Calculated properties

When the 28 Zn atoms in amorphous multicomponent oxide with In, Ga and Zn cations in a mole ratio of 2:1:2 (no defects, quench #7) is calculated with r²SCAN (remark: not checked against measurements; a learned potential made the glass), the average initial-state Zn 1s binding energy shift of the 23 atoms coordinated by 4 O, relative to the average over all Zn atoms is 0.03 eV and the average initial-state Zn 1s binding energy shift of the 5 atoms coordinated by 5 O, relative to the average over all Zn atoms is -0.15 eV.